First-principles data

Within r²SCAN, BaHgF6 (R-3m, no. 166) is found to have a magnetization M of 0.00 μB per atom.